Computed values

niobium trialuminide (Al3Nb) (I4/mmm), nitrogen interstitial (N_i), D0₂₂ phase by GGA-PBEsol (remark: not checked against measurements) -> formation energy above that of the most favorable N site, at the Al-rich extreme where the formation energy of a native defect falls to zero 1.16 eV, formation energy above that of the most favorable N site, at the Nb-rich extreme where the formation energy of a native defect falls to zero 0.00 eV, ΔEf relative to the most stable N site (midpoint chemical potentials) 0.00 eV
a shorted capacitor of polar (Pca21) Hf0.5Zr0.5O2 (111) between Ru(0001) electrodes, 6 cation planes thick, ordered alloy, hcp Ru strained to fit the film, abrupt single-domain model, polarization counted from cubic fluorite, with 1/2 H added for each outermost cation at its top interface, polarized toward the top interface by PBEsol on r2SCAN+rVV10 geometries (remark: not checked against measurements; includes any change in the interface's reconstruction) -> energy change from the stoichiometric interface (relative to H2 at 0 K, uncorrected) -0.61 eV per H added
PtMg3 (P63/mmc), structure optimized with r2SCAN by LAK -> Fermi velocity averaged over the Fermi surface 8.19 ×10⁵ m/s
single Fe atom on freestanding h-BN monolayer with a 21.8° tilt grain boundary of pentagon-heptagon (5-7) pairs containing B-B bonds by RPBE on r2SCAN+rVV10 geometries (remark: the same calculation in r2SCAN+rVV10 missed its lab check) -> maximum binding energy over all sites, relative to the free atom (positive = bound) 0.68 eV, saddle-point energy for permeation relative to the free atom 0.82 eV, energy of the lowest-energy site referenced to the adatom on the pristine sheet -0.83 eV, ETS for penetration vs. adatom on the pristine sheet 0.67 eV
the gas-phase ion-pair formation e⁻ + SnH(NH2)2 → Sn(NH2)2⁺ + H⁻ + e⁻ by r2SCAN-D4//ωB97X-D3(BJ) (remark: not checked against measurements) -> thermochemical reaction threshold ΔE(0 K) 8.80 eV
CH3CH(a) → CH3(a) + CH(a) on the iridium (111) surface by harmonic transition-state theory on RPBE//rev-vdW-DF2 -> log₁₀ of the forward rate constant kf (s⁻¹) at 200 °C 3.0, log₁₀ of the forward rate constant kf (s⁻¹) at 300 °C 4.7, log₁₀ of the forward rate constant kf (s⁻¹) at 400 °C 6.0, log10 of the reverse rate coefficient in s⁻¹ per surface site at 300 °C, for unit coverages of the reacting species -0.2
monoclinic hafnia, strontium–hydrogen complex (Sr_Hf–H_i), total magnetic moment 1 μB for q = -2 and 0 μB for q = -3 by HISS (remark: one charge is never the lowest (negative U); the pair isn't bound at some charges; such values missed their lab check) -> vertical optical emission energy, conduction band to defect, charge -2 before capture 0.82 eV, vertical photoionization energy for electron emission from charge state -3 5.02 eV
hexafluorobutadiene adsorbed on hydroxylated anatase TiO2(001), with 4.7 terminal OH per nm², molecular adsorption, coverage 0.78 nm⁻² by r2SCAN+rVV10 (remark: not checked against measurements; the real surface's reconstruction is left out) -> adsorption energy, defined as E(adsorbate/surface) − E(surface) − E(free adsorbate) -0.58 eV
second intermediate in the aqueous cleavage of the Ge-Ge bond of Ge(OH)3-GeH3 (a cluster model of germanium) by F⁻, 3 further explicit waters, etchant at 1 mol/L, associative path; at this point: with the bond broken and a new group on the center by B3LYP-D4/C-PCM -> distance between the central Ge and the leaving Ge 4.223 angstrom, Ge–F bond distance (new bond) 1.765 angstrom, angle between the newly bound group and the leaving group at the reaction center 97 degrees
atomic N adsorbed on hydroxylated bixbyite In2O3(111), with 3.4 bridging OH per nm², at an adsorbate coverage of 0.56 per square nanometre by r2SCAN+rVV10 (remark: the gap nearly closes, so it's sensitive to the cell and method; a bond of the surface opens) -> Q_Bader(adsorbate), net -0.46 e, vacuum-level change caused by the adsorbate 0.09 eV, adsorbate spin magnetic moment from Hirshfeld partitioning (absolute value) 0.60 μB
0.25 ML O(hcp)/Ru(0001)-(2×2), O atom (bonded to H and C; donating an H bond to O) of intact adsorbed hexafluoroacetylacetone (enol), surface concentration Γ = 0.99 nm⁻² by r2SCAN on r2SCAN+rVV10 geometries -> ground-state partial charge on O from Bader analysis -1.18 e, q_Bader(O) with the core hole (hole charge included) -0.75 e, gain in QTAIM electron population of the adsorbate due to the core hole (exaggerates the charge transfer) 0.62
low-density a-InGaZnO4 model with ρ = 5.24 g·cm⁻³, Zn atom (bonded to 3 O; 3.71 Å from the defect) at an O vacancy (charge +2; the missing O was bonded to 1 In and 2 Ga; nearest metals Ga at 1.9 Å, Ga at 2.2 Å, In at 2.7 Å, Ga at 3.2 Å and Zn at 3.5 Å) by HSE06 on r2SCAN geometries (remark: such values missed their lab check; a learned potential made the glass) -> nuclear quadrupole coupling constant C_Q of ⁶⁷Zn 53.3 MHz